Formula, System, Method, Remark, Result
α-cristobalite SiO2(101) with a single-silanol density of 4.9 nm⁻², "reaction Zn-O-H* + GaMe3 → Zn-O-GaMe2* + CH4 (next cycle's ligand exchange; following O-H* + ZnMe2 → O-ZnMe* + CH4 and then O-ZnMe* + H2O → O-Zn(OH)* + CH4; the grafted Zn is bonded to one O and one OH of the surface), periodic cell with a 1.63 nm² cross section", transition-state theory on r²SCAN+rVV10, this method missed its lab check on barriers; a higher saddle may lie on the way; a lower path may exist, "base-10 log of the elementary-step rate constant, in s⁻¹, from the adsorbed initial state at 400 °C 4.8"
β-Si3N4(0001) terminated with 6.0 NH2 and 6.0 NH groups per nm², "reaction N-H* + B(OEt)3 → N-B(OEt)2* + EtOH (first ligand exchange), periodic cell with a 1.50 nm² cross section", transition-state theory on rev-vdW-DF2//r²SCAN+rVV10, r2SCAN+rVV10 missed its lab check on barriers, "base-10 log of the elementary-step rate constant, in s⁻¹, from the adsorbed initial state at 100 °C -2.8; base-10 log of the elementary-step rate constant, in s⁻¹, from the adsorbed initial state at 200 °C 0.4; base-10 log of the elementary-step rate constant, in s⁻¹, from the adsorbed initial state at 300 °C 2.5; base-10 log of the elementary-step rate constant, in s⁻¹, from the adsorbed initial state at 400 °C 3.9"
"hydroxylated α-Al2O3 substrate, (0001) face, bridging OH site density 15.3 nm⁻²", "reaction O-Al(OiPr)2* + H2O → O-Al(OH)(OiPr)* + iPrOH (co-reactant's ligand exchange; following O-H* + Al(OiPr)3 → O-Al(OiPr)2* + iPrOH; the grafted Al is bonded to one O and two OH of the surface), 1.37 nm² slab cell", transition-state theory on rev-vdW-DF2//r²SCAN+rVV10, r2SCAN+rVV10 missed its lab check on barriers; the products lie above the transition state, "log10[k(400 °C)/s⁻¹], starting from the adsorbed state 10.6"
otherwise clean Si(001)-(2×1) surface, "reaction SbH2* → SbH* + H* (decomposition of an adsorbed fragment; the group's H moves to a surface Si atom that is three or more bonds from its site, and its Sb atom bonds to a surface Si atom that is bonded to its site) at the two atoms of one dimer (Si-SbH2 and Si-H), 2.36 nm² slab cell", transition-state theory on rev-vdW-DF2//r²SCAN+rVV10, r2SCAN+rVV10 missed its lab check on barriers; a bare dimer is flat rather than buckled in some state; a spin crossing wasn't calculated; its electronic state is in doubt; the forward barrier counts from a state in which a bond has already changed, log10 of the rate constant in s⁻¹ from an intermediate at 400 °C 8.1; log10 of the rate constant in s⁻¹ from an intermediate at 600 °C 9.1; log10 of the rate constant in s⁻¹ from an intermediate at 800 °C 9.7; log10 of the rate constant in s⁻¹ from an intermediate at 1000 °C 10.2
otherwise clean Ge(001)-(2×1) surface, "reaction Al(CH3)2* → AlCH3* + CH3* (decomposition of an adsorbed fragment; the group's CH3 moves to a surface Ge atom that is three or more bonds from its site, and its Al atom bonds to a surface Ge atom that is bonded to its site) at neighbouring atoms of two dimers in one row (Ge-Al(CH3)2 and Ge-CH3), 2.56 nm² slab cell", transition-state theory on rev-vdW-DF2//r²SCAN+rVV10, "r2SCAN+rVV10 missed its lab check on barriers; a higher saddle may lie on the way; may be too high, as neighbouring dimers tilt alike at a saddle; the surface rearranged as it relaxed", log10 of the rate constant in s⁻¹ from an intermediate at 300 °C 7.7; log10 of the rate constant in s⁻¹ from an intermediate at 400 °C 8.5; log10 of the rate constant in s⁻¹ from an intermediate at 500 °C 9.1
clean Cu(111), "reaction Et* + H* → C2H6 (ligand's removal by adsorbed hydrogen; following C2H6 → Et* + H*), 0.88 nm² slab cell", transition-state theory on rev-vdW-DF2//r²SCAN+rVV10, not checked against measurements, common logarithm of the reaction rate constant over the barrier (s⁻¹) at T = 100 °C 5.8; common logarithm of the reaction rate constant over the barrier (s⁻¹) at T = 200 °C 7.3; common logarithm of the reaction rate constant over the barrier (s⁻¹) at T = 300 °C 8.3; common logarithm of the reaction rate constant over the barrier (s⁻¹) at T = 400 °C 9.1
diamond(001)-2×1 with H on all other surface sites, "reaction NH2* → NH* + H* (decomposition of an adsorbed fragment; the group's H moves to a surface C atom that is bonded to its site) at the two atoms of one dimer (C-NH2 and bare C), 1.01 nm² slab cell", transition-state theory on rev-vdW-DF2//r²SCAN+rVV10, r2SCAN+rVV10 missed its lab check on barriers, "lg(k/s⁻¹), path start → TS, at 700 °C 6.5; lg(k/s⁻¹), path start → TS, at 900 °C 7.6; lg(k/s⁻¹), path start → TS, at 1100 °C 8.4"
otherwise clean Si(111)-2×2 with adatoms, "reaction F* + H* → HF(g) (recombinative desorption) at an adatom and the nearest rest atom (Si-F and Ge-H), 1.54 nm² slab cell", transition-state theory on RPBE//r²SCAN+rVV10, r2SCAN+rVV10 missed its lab check on barriers, common logarithm of the reaction rate constant over the barrier (s⁻¹) at T = 400 °C -3.5; common logarithm of the reaction rate constant over the barrier (s⁻¹) at T = 600 °C 0.4; common logarithm of the reaction rate constant over the barrier (s⁻¹) at T = 800 °C 2.8; common logarithm of the reaction rate constant over the barrier (s⁻¹) at T = 1000 °C 4.5
clean Al(111), "reaction AlCl3 → AlCl2* + Cl* (dissociative adsorption), 1.10 nm² slab cell", transition-state theory on r²SCAN+rVV10, this method missed its lab check on barriers, "log10[k(100 °C)/s⁻¹], starting from the adsorbed state 7.5; log10[k(200 °C)/s⁻¹], starting from the adsorbed state 8.7; log10[k(300 °C)/s⁻¹], starting from the adsorbed state 9.5; log10[k(400 °C)/s⁻¹], starting from the adsorbed state 10.1"
"hydroxylated β-Ga2O3(010), with 5.8 terminal OH and 5.8 bridging OH per nm²", "reaction O-H* + In(NMe2)3 → O-In(NMe2)2* + HNMe2 (first ligand exchange), 1.37 nm² cell", transition-state theory on rev-vdW-DF2//r²SCAN+rVV10, r2SCAN+rVV10 missed its lab check on barriers; a barrierless path may exist; a more strongly bound state lies off this path, "log10[k(100 °C)/s⁻¹], starting from the adsorbed state 11.8"
"hydroxylated monoclinic HfO2(-111), with 2.3 terminal OH and 2.3 bridging OH per nm²", "reaction O-H* + O-Zr(C5H5)(NMe2)2* → (O)2Zr(C5H5)(NMe2)* + HNMe2 (later ligand exchange; following O-H* + ZrCp(NMe2)3 → O-Zr(C5H5)(NMe2)2* + HNMe2; the grafted Zr is bonded to two O of the surface), 1.31 nm² cell", transition-state theory on RPBE//r²SCAN+rVV10, r2SCAN+rVV10 missed its lab check on barriers; a higher saddle may lie on the way, common logarithm of the reaction rate constant over the barrier (s⁻¹) at T = 100 °C 1.7; common logarithm of the reaction rate constant over the barrier (s⁻¹) at T = 200 °C 4.2; common logarithm of the reaction rate constant over the barrier (s⁻¹) at T = 300 °C 5.8; common logarithm of the reaction rate constant over the barrier (s⁻¹) at T = 400 °C 6.9
"hydroxylated monoclinic ZrO2(-111), with 4.5 bridging OH per nm²", "reaction O-H* + O-ZrBr3* → (O)2ZrBr2* + HBr (later ligand exchange; following O-H* + ZrBr4 → O-ZrBr3* + HBr; the grafted Zr is bonded to two O and one OH of the surface), 1.33 nm² cell", transition-state theory on rev-vdW-DF2//r²SCAN+rVV10, r2SCAN+rVV10 missed its lab check on barriers; may be largely strain; the products lie above the transition state; the saddle may be that of another motion, log10 of the rate constant in s⁻¹ from an intermediate at 100 °C -9.9; log10 of the rate constant in s⁻¹ from an intermediate at 200 °C -5.0; log10 of the rate constant in s⁻¹ from an intermediate at 300 °C -1.8; log10 of the rate constant in s⁻¹ from an intermediate at 400 °C 0.5
anatase TiO2(001) ALD starting surface with 4.7 terminal hydroxyls (OH) per nm², "reaction O-H* + O-TiF3* → (O)2TiF2* + HF (later ligand exchange; following O-H* + TiF4 → O-TiF3* + HF; the grafted Ti is bonded to one O and one OH of the surface), 1.28 nm² slab cell", transition-state theory on RPBE//r²SCAN+rVV10, r2SCAN+rVV10 missed its lab check on barriers, common logarithm of the reaction rate constant over the barrier (s⁻¹) at T = 100 °C 7.1; common logarithm of the reaction rate constant over the barrier (s⁻¹) at T = 200 °C 8.4; common logarithm of the reaction rate constant over the barrier (s⁻¹) at T = 300 °C 9.2; common logarithm of the reaction rate constant over the barrier (s⁻¹) at T = 400 °C 9.8
clean GaN(10-10) surface, "reaction NH3(g) → NH2* + H* (dissociative adsorption; NH2 goes to the B atom and H to the N atom) at two bonded surface atoms (bare B and bare N), 1.32 nm² slab cell", transition-state theory on HSE06-D3(BJ)//r²SCAN+rVV10, r2SCAN+rVV10 missed its lab check on barriers; a higher saddle may lie on the way; the adsorbed state is at another site, "log10[k(700 °C)/s⁻¹], starting from the adsorbed state 4.5; log10[k(900 °C)/s⁻¹], starting from the adsorbed state 6.0; log10[k(1100 °C)/s⁻¹], starting from the adsorbed state 7.1"
otherwise clean InAs(110), "reaction AsH2* → AsH* + H* (decomposition of an adsorbed fragment; the group's H moves to a surface As atom that is three or more bonds from its site) at two bonded surface atoms (In-AsH2 and As-H), 1.57 nm² cell", transition-state theory on ωB97M-V//r²SCAN+rVV10, r2SCAN+rVV10 missed its lab check on barriers; a higher saddle may lie on the way; the surface rearranged as it relaxed, common logarithm of the reaction rate constant over the barrier (s⁻¹) at T = 400 °C -0.8; common logarithm of the reaction rate constant over the barrier (s⁻¹) at T = 550 °C 1.4; common logarithm of the reaction rate constant over the barrier (s⁻¹) at T = 700 °C 3.0
otherwise H-passivated AlN(0001) slab with the 2×2 N-adatom structure, "reaction SiH3* + H* → SiH4(g) (recombinative desorption) at an adatom and the nearest rest atom (N-SiH3 and Al-H), 1.00 nm² slab cell", transition-state theory on HSE06-D3(BJ)//r²SCAN+rVV10, r2SCAN+rVV10 missed its lab check on barriers; the products lie above the transition state, common logarithm of the reaction rate constant over the barrier (s⁻¹) at T = 1100 °C 1.7; common logarithm of the reaction rate constant over the barrier (s⁻¹) at T = 1350 °C 3.4; common logarithm of the reaction rate constant over the barrier (s⁻¹) at T = 1600 °C 4.6